Simulation summary

[r²SCAN] Li3In(PO4)2 (C2/m): theoretical band gap = 4.42 eV
[r²SCAN] Fe3Pt2 intermetallic (I4/mmm), (105) surface plane: work function = 4.76 eV
[r²SCAN] Ca3EuO4 (calcium europium oxide) (P4/mmm): energy of formation = -3.14 eV/atom
[r²SCAN] β′-Mg9Si5: bulk modulus = 62 GPa